First-principles data

GGA-PBE gives Pd3NiGe2Si2 in Pm, #6 an enthalpy of formation of -0.43 eV atom⁻¹.

LDA gives Bi2ScAlO6 in P-6m2, #187 an average volume per atom of 13.4 Å³ per atom.

PET-OMat-S (machine-learned potential) predicts that CoNiCuAl3 in Amm2, #38 has an average volume per atom of 12.3 Å³ per atom.

GGA-PBE gives SrC2-II (-3% [001] uniaxial strain, lateral dimensions fixed) a hole effective mass (harmonic mean over directions) of 3.029 m0, a strain energy of 3.245 meV per atom and an axial stress under uniaxial loading (tensile positive) of -1.716 GPa.

SevenNet-l3i5 (machine-learned potential) gives V4CN3 in Pm-3m, #221 a bulk modulus B0 of 317 GPa.

MACE-MPA-0+D3(BJ) (machine-learned potential) gives RuNiSi2 in P2_1, #4 (under uniaxial strain of -0.8% in the [001] direction) a strain energy of 0.540 meV per atom and an axial stress under uniaxial loading (tensile positive) of -1.860 GPa.

WC predicts that Be in P6_3/mmc, #194 has a DOS near EF (about ±0.2 eV) of 0.058 states/eV per atom.

GGA-PBE gives Ti18Fe5Sn4 in Pm, #6 a total magnetic moment per atom of 0.00 μ_B/atom.

GGA-PBEsol gives InAlO3 in R3c (+1% biaxial strain in the (0001) plane) an average volume per atom of 10.3 Å³ per atom.

GGA-PBEsol predicts that CsCrF3 in C2/m, #12 has a ρ of 4.145 g/cm3, a nearest-neighbor distance averaged over all atoms of 2.143 Å, a cell length a of 10.95 Å, a unit-cell edge length b of 6.087 Å, a lattice parameter c of 5.836 Å and a conventional unit-cell parameter β of 94.75 degrees.

PET-MAD-S 1.6 (machine-learned potential) predicts that GaGeSbTe4 in I-4m2, #119 has an average volume per atom of 29.4 Å³ per atom.

r²SCAN gives Hf4Ti2CN5 in P-3m1 an average volume per atom of 11.1 Å³ per atom.